Computed values

FeCr2S4 (space group C2/m) | HSE06 hybrid DFT | electronic density of states near the Fermi level (within about 0.2 eV) 0.222 states/eV per atom